| Compound | Symmetry | Case | Method | Remark | Typical Pt–Pt NN distance [Å] | Typical d_NN(Pt→Al) [Å] | Typical Al–Al NN distance [Å] |
|---|---|---|---|---|---|---|---|
| PtAl2 | Fm-3m | site-exchange disorder, long-range order parameter S = 0.00, with 1 fully ordered and 0 fully disordered | DFT (PBEsol) | the lattice partly rebuilt itself on relaxing; a cell changed shape, which a film might not allow | 2.88 | 2.48 | 2.70 |